First-principles data

Sn<sub>6</sub>Ge<sub>5</sub>Si [P1], neutral Ge vacancy (VGe) (site 4 of 5), simulation box of 24 atoms; DFT (PBE); density of states within about 0.4 eV of the Fermi level 0.252 states/eV per atom
Mo<sub>6</sub>PtAl [Pm-3], neutral Al antisite on the Pt site (AlPt), simulation box of 32 atoms; DFT (PBEsol); density of states within about 0.4 eV of the Fermi level 0.668 states/eV per atom
Nb3Al8 [C2/m], Ge substituting for Al (site 2 of 4), 1 in 24; DFT (r2SCAN); density of states within about 0.4 eV of the Fermi level 0.393 states/eV per atom
LiAg<sub>3</sub> [I4/mmm], substitutional Ni on the Ag site (NiAg) (site 1 of 2), 4.17% Ni substitution; DFT (PBE); density of states within about 0.4 eV of the Fermi level 0.330 states/eV per atom
TaNb<sub>2</sub>N<sub>3</sub> [P-6m2], neutral Nb vacancy (VNb), simulation box of 24 atoms; optB88-vdW; density of states within about 0.4 eV of the Fermi level 0.311 states/eV per atom
Ta<sub>3</sub>NbN<sub>4</sub>Br<sub>4</sub> [P3m1]; SCAN; density of states within about 0.4 eV of the Fermi level 0.403 states/eV per atom
Ta<sub>3</sub>C<sub>2</sub>Si [P6<sub>3</sub>/mmc], substitutional B on the C site (BC), 25% B substitution; PBE+SOC; density of states within about 0.4 eV of the Fermi level 0.384 states/eV per atom
fluorite-type Al<sub>2</sub>Cu; DFT (PBEsol); density of states within about 0.4 eV of the Fermi level 0.298 states/eV per atom
TiNbC2 [R-3m], Ta substituting for Nb, 1 in 7; DFT (PBE); density of states within about 0.4 eV of the Fermi level 0.306 states/eV per atom
Ta<sub>3</sub>Ge<sub>5</sub>Si [C2], substitutional Hf on the Ta site (HfTa) (next to 7 Ge and 3 Si), 1-in-9 replacement; rVV10; density of states within about 0.4 eV of the Fermi level 0.304 states/eV per atom
RuNiSi4 [P4/mmm]; DFT (PBE); density of states within about 0.4 eV of the Fermi level 0.353 states/eV per atom
PtPdTe4 [P2/m]; DFT (PBE); density of states within about 0.4 eV of the Fermi level 0.422 states/eV per atom